With PBEsol on HSE06 geometries, we obtain for a vacant N site neighboring a Mn-for-Ga substitution (Va_N–Mn_Ga) in alpha-gallium nitride (charge 0, spin 5/2, about Cs symmetry, nucleus: Ga with 4 N at 1.91 to 1.96 Å, 3.19 Å from the atom with the most spin, mean of 2 alike) a CQ(⁶⁹Ga) of -8.22 MHz and an atomic spin population (Voronoi partitioning) of 0.014 electrons.